First-principles data

a free-standing (101) film of 4 cation layers cut from polar orthorhombic (Pca21) Hf0.5Zr0.5O2 (polar axis c, Hf and Zr in alternate planes, with 1 × (F⁻ added on the positive face and O replaced by F on the negative face) per 37 Å² cell) was studied in one-shot HSE06 on r²SCAN+rVV10 orbitals and geometries (remark: not checked against measurements), where its surface energy γ (mean of both faces, relative to the crystal and free HF and H2O at 0 K) equals 0.92 J/m², its excess energy over the bulk monoclinic (P21/c) polymorph and free HF and H₂O molecules at 0 K equals 595.7 meV per cation, its polymorph energy of the bulk from which the slab was cut, measured from the monoclinic (P21/c) bulk equals 66.1 meV per cation, its formation energy per surface charge pair from the bare film and HF, with H₂O as byproduct (negative values are favorable) equals -3.557 eV and its ionisation energy minus that of the adsorbate-free film (taken from the bulk valence band edge, mean of both sides) equals 1.29 eV. an M-phase (P21/c) ZrO₂ (011) film with 8 layers of metal ions and vacuum on both sides (H₂O adsorbed on both faces, 2 per 38 Å² on each) was studied in LDA on r²SCAN+rVV10 geometries (remark: the same calculation in r2SCAN+rVV10 missed its lab check), where its surface energy γ (mean of both faces, relative to the crystal and free H2O at 0 K) equals 0.08 J/m² and its average adsorption energy E_ads per H₂O molecule, referenced to the clean slab (negative if favourable) equals -1.904 eV. an M-phase (P21/c) HfO₂ (100) film with 6 layers of metal ions and vacuum on both sides (clean slab) was studied in PBEsol on r²SCAN+rVV10 geometries (remark: not checked against measurements), where its surface energy γ (mean of both faces) equals 1.81 J/m², its ΔE vs. bulk monoclinic (P21/c) equals 513.6 meV per cation and its unsigned vacuum potential jump ΔV_vac between opposite faces equals 0.00 eV. Within one-shot HSE06 on r²SCAN+rVV10 orbitals and geometries, a freestanding Al₂O₃ thin film with (100) surfaces and 6 cation layers derived from the bulk θ structure (C2/m) (indexed with a = 11.8 Å, b = 2.9 Å, c = 5.6 Å, (2×1) slab, each surface with 1 adsorbed NH₃ per 33 Å²) (remark: not checked against measurements) is found to have a surface energy γ (mean of both faces, relative to the crystal and free NH3 at 0 K) of 0.33 J/m², a formation energy from bulk corundum (α, R-3c) and free NH₃ molecules at 0 K of 100.9 meV per cation, an energy of the crystal that it was cut from relative to the bulk α (corundum, R-3c) phase of 45.1 meV per cation and an average adsorption energy E_ads per NH₃ molecule, referenced to the clean slab (negative if favourable) of -0.705 eV.